DFT results

According to PBEsol, Tb-doped antipolar orthorhombic Pbca HfO2 with 12.5% Tb on the cation sites and 3.12% charge-compensating O vacancies on the O sites (stress-free, one quasi-random Hf28Tb4O62 cell) (remark: not checked against measurements; 4f levels left out) has a calculated energy gap (counting any defect levels) of 3.8 eV. At the r2SCAN+rVV10 level, layered hexagonal GaN co-doped with 4.17 cat% Li and 4.17 cat% P, held flat (stress-free, one quasi-random Ga44Li2P2N48 cell) (remark: the same calculation in HSE06 missed its lab check) shows a calculated energy gap (counting any defect levels) of 1.6 eV. According to HSE06, P42/nmc tetragonal HfO2 containing 6.25% lanthanum and 6.25% phosphorus on the metal sites (stress-free, one quasi-random Hf28La2P2O64 cell) (remark: not checked against measurements; the tetragonal cell is distorted, and is tetragonal only on average) has a calculated energy gap (counting any defect levels) of 6.1 eV. At the HSE06 on r2SCAN+rVV10 geometries level, Pca2₁ Hf0.5Zr0.5O2 with 6.25% Sr on cation sites, compensated by vacancies on 3.12% of O sites ((111) film at +2% biaxial strain, one quasi-random Hf15Zr15Sr2O62 cell, uniform polarization reversal with oxygen crossing the cation planes, through Pbcm) shows a calculated energy gap (at the transition state) of 5.0 eV. At the HSE06 on r2SCAN+rVV10 geometries level, Mg-doped antipolar orthorhombic Pbca Hf0.75Zr0.25O2 with 3.12% Mg on the cation sites and 1.56% charge-compensating O vacancies on the O sites (stress-free, one quasi-random Hf23Zr8MgO63 cell) (remark: not checked against measurements) shows a calculated energy gap (counting any defect levels) of 5.5 eV. According to LDA, rock salt ZnO with S on 2.08% of the anion sites (stress-free, Zn48O47S cell) (remark: the same calculation in HSE06 missed its lab check) has a calculated energy gap (counting any defect levels) of 1.0 eV. According to HSE06 on r2SCAN+rVV10 geometries, layered hexagonal BeO doped with 41.7 cat% Zn, held flat (stress-free, one quasi-random Be28Zn20O48 cell) (remark: this method missed its lab check) has a calculated energy gap (counting any defect levels) of 4.6 eV. According to HSE06 on r2SCAN+rVV10 geometries, polar orthorhombic (Pca21) Hf0.25Zr0.75O2 with Y on 6.25% of the cation sites and compensating vacancies on 1.56% of the O sites (stress-free, one quasi-random Zr23Hf7Y2O63 cell) (remark: not checked against measurements) has a calculated energy gap (counting any defect levels) of 4.9 eV.